Simulation summary

CoAgCs2Cl6 in P-3m1, lattice fixed to that of Rb2AgCoCl6 by PET-OMat-S (machine-learned potential) => bulk modulus B 14 GPa